Calculated properties

Calculations on hexagonal Ta₄AgS₈ (space group P6₃/mmc) with r2SCAN yield a Fermi-level DOS including spin-orbit effects of 0.41 per eV per atom. Calculations on cubic MnW₂Ti (space group F4̄3m) with r2SCAN yield a Fermi-level DOS including spin-orbit effects of 0.53 per eV per atom and an E_coh with spin-orbit coupling of 5.75 eV/atom.